{"compound": "a-InGaZnO4", "system": "Zn atom (bonded to 4 O; 2.88 Å from the defect) at interstitial H (charge -1; as H on metal; nearest metals Ga at 1.6 Å, Zn at 1.8 Å, Zn at 2.9 Å, Zn at 3.2 Å and Zn at 3.3 Å)", "method": "r2SCAN", "remark": "not checked against measurements; a learned potential made the glass; the structure isn't a minimum in HSE06; usually not the lowest form at this charge; without the cell's charged background, about 0.2 eV higher per unit of positive charge; with the core hole its sign may differ", "initial-state contribution to the Zn 1s binding energy shift from the average over Zn atoms in the defect-free film [eV]": 0.39, "defect-induced initial-state shift in the Zn 1s binding energy of the same atom [eV]": -0.07}